Re substituting for Si in beta-silicon nitride (spin-polarized, total moment 1 μB at charge state 0 and 0 μB at charge state -1) was studied in r²SCAN (remark: such values missed their lab check), where its emission FWHM at 0 K for electron capture in charge state 0 equals 0.48 eV and its PL FWHM (0 K, hole capture, initial charge -1) equals 0.48 eV. the gas-phase reaction B(OH)⁺ → B + OH⁺ was studied in ωB97M-V//ωB97X-D3(BJ) (remark: not checked against measurements), where its E_diss at 0 K equals 10.09 eV. F substituting for C in 4H-silicon carbide in P63mc, hexagonal (at the k site of C, total magnetic moment 0 μ_B for q = +1 and 1 μ_B for q = 0) was studied in HSE (remark: from an extrapolated curve; such barriers missed their lab check, and real ones can be far lower), where its classical activation energy for electron capture at charge +1, from the CC diagram equals 0.02 eV, its activation barrier for capture of an electron at charge +1, Marcus model equals 0.04 eV and its nonradiative hole capture barrier in the Marcus approximation, charge state 0 before capture equals 2.30 eV. Within HSE, Hg substituting for Hf in monoclinic hafnium oxide in P21/c, monoclinic (spin state with total moment 1 μB for defect charge -3 and 0 μB for defect charge -4, metastable form of the defect at charge -3) (remark: one charge is never the lowest (negative U); it has rearranged away from the named sites) is found to have a configuration coordinate displacement ΔQ for the -3/-4 transition of 6.57 amu^½ Å and a peak atomic displacement for the -3/-4 charge-state pair of 0.41 Å. the F dopant at the O site of amorphous In-Ga-O with cation ratio In:Ga = 1:2 (site: O, original first shell: 3 Ga at 1.90/1.90/1.97 Å + 1 In at 2.54 Å) was studied in HSE (remark: a learned potential made the glass; not checked against measurements; one site in one model; includes a lasting rearrangement of the glass), where its (+1/-1) defect level below the bottom of the conduction band equals -0.98 eV. the Σ7 (321)[-111] symmetric tilt grain boundary in rock-salt HfN was studied in r²SCAN, where its r_min(Hf–Hf) equals 2.85 Å, its smallest Hf-N interatomic separation equals 2.09 Å and its r_min(N–N) equals 2.89 Å. Substitutional Be in diamond cubic silicon (charge -1, spin 1/2, about C3v symmetry, nucleus: Si with 3 Si at 2.36 Å and 1 Be at 2.37 Å, with the most spin) was studied in DD-PBE0 on HSE06 geometries (remark: probably depends on the cell's size; the isotropic part lacks core polarization), where its isotropic ²⁹Si hyperfine parameter A_iso equals -82.8 MHz and its ²⁹Si anisotropic HFCC A_aniso (A∥ = A_iso + 2A_aniso) equals -21.8 MHz. Within r²SCAN, an O atom (bonded to 2 In, 1 Ga and 1 Zn; 3.35 Å from the defect) at interstitial H (charge -1; as a hydroxyl; nearest metals Ga at 2.3 Å, In at 2.5 Å, In at 2.7 Å, In at 2.9 Å and Zn at 3.2 Å) in amorphous In-Ga-Zn oxide (In:Ga:Zn = 2:2:1) (remark: such values missed their lab check; a learned potential made the glass; metals trap two of the electrons, and in HSE06 such forms are almost never as stable as charge +1) is found to have a ¹⁷O C_Q of 3.13 MHz and an electric-field-gradient (EFG) asymmetry η of 0.47. A defect pair of H in an interstitial position and Ga substituting for Si in alpha-quartz silica in P3221, trigonal (spin state with total moment 1 μB for defect charge -1 and 0 μB for defect charge -2, metastable form of the defect at charge -2) was studied in HISS (remark: it has rearranged away from the named sites; one charge is never the lowest (negative U); the pair isn't bound at some charges), where its configuration coordinate displacement ΔQ for the -1/-2 transition equals 7.59 amu^½ Å and its peak atomic displacement for the -1/-2 charge-state pair equals 0.55 Å. Sc,Ta-codoped polar orthorhombic HfO2 (Pca2₁) with 12.5% Sc and 12.5% Ta on the cation sites (stress-free, one Hf24Sc4Ta4O64 SQS, monodomain, 1 = long axis, 3 = polarization direction with fluorite as the nonpolar reference) was studied in r2SCAN+rVV10 (remark: not checked against measurements), where its elastic constant C11 equals 389 GPa, its elastic constant C22 equals 408 GPa, its elastic constant C33 equals 398 GPa, its elastic constant C23 equals 130 GPa, its elastic constant C13 equals 109 GPa and its elastic constant C12 equals 147 GPa. Within dielectric-dependent range-separated hybrid r2SCAN, Ti substituting for Hf in free-standing monolayer 1T-HfS2 (remark: such values missed their lab check) is found to have an acceptor ionization energy (0/-1) of 2.14 eV, a (0/-1) defect level below the bottom of the conduction band of 0.92 eV and a (0/-1) charge transition level relative to the vacuum level of -5.36 eV. The reaction Si-H + HCl → Si-Cl + H2 of one molecule with one Si-H bond in hydrogenated amorphous silicon carbonitride (SiCN:H) with 39% H (modelled as Si36N22C28H54) (at one 1.5 Å bond picked as typical, with the attacked Si bonded to 1 H, 1 N and 2 C, and the leaving H to 1 Si) was studied in r2SCAN+rVV10 (remark: barely checked against measurements; the glass is a bond-switching model; probably about 0.2 eV too low, to judge by coupled cluster on molecules), where its transition-state energy relative to the gas-phase molecule and pristine glass equals 0.96 eV and its activation energy Ea from the lowest-energy pre-reaction state at the bond equals 1.41 eV. a free pair of neutral sodium and indium atoms (zero of energy at infinitely separated atoms, lowest electronic state obtained) was studied in scalar-relativistic r2SCAN (remark: not checked against measurements), where its pair potential V(r) at r = 1.1 Å equals 61.52 eV, its pair potential V(r) at r = 1.2 Å equals 39.69 eV, its pair potential V(r) at r = 1.3 Å equals 26.15 eV, its pair potential V(r) at r = 1.4 Å equals 17.62 eV, its pair potential V(r) at r = 1.5 Å equals 12.12 eV and its pair potential V(r) at r = 1.6 Å equals 8.481 eV. BH on O-precovered Mo(110) (8.0 O/nm²) (1.12 nm² surface supercell) was studied in r2SCAN+rVV10//rev-vdW-DF2 (remark: the same calculation in rev-vdW-DF2 missed its lab check on clean surfaces), where its formation energy w.r.t. BH3(g) + H2(g) equals -1.26 eV and its ΔE_ads relative to the clean surface (positive = weaker adsorption) equals 0.55 eV. Within harmonic transition-state theory on RPBE//rev-vdW-DF2, the reaction Pt(PF3)2* → Pt(PF3)* + PF3* on Si-terminated PtSi(011) (axes b < a < c) is found to have a log₁₀ of the forward rate constant kf (s⁻¹) at 200 °C of 3.2, a log₁₀ of the forward rate constant kf (s⁻¹) at 300 °C of 4.9, a log₁₀ of the forward rate constant kf (s⁻¹) at 400 °C of 6.1 and a log10 of the reverse rate constant in s⁻¹ at 300 °C, per site at unit coverages of 10.5. A metal with a share of the trapped electrons at interstitial H (charge -1; with two electrons trapped on metals) in amorphous In-Ga oxide (In:Ga = 3:1) was studied in r²SCAN (remark: such values missed their lab check, which had only other elements; a learned potential made the glass; most sites may ionize in a larger cell; some sites aren't minima in HSE06; some sites include a lasting rearrangement of the glass; most sites are probably less stable than at charge +1), where its ¹¹⁵In NMR quadrupolar coupling magnitude abs(C_Q), averaged over 25 In sites equals 249 MHz, its ¹¹⁵In quadrupole coupling e²qQ/h (C_Q), smallest magnitude among 25 sites occupied by In equals 67 MHz, its ¹¹⁵In C_Q magnitude (max. of 25 In sites) equals 518 MHz, its ¹¹⁵In NQCC (C_Q) magnitude scatter (1σ, N = 25 In sites) equals 106 MHz, its site-averaged magnitude of C_Q for ¹¹⁵In coordinated to 3 O (5 sites) equals 338 MHz and its site-averaged magnitude of C_Q for ¹¹⁵In coordinated to 4 O (13 sites) equals 246 MHz.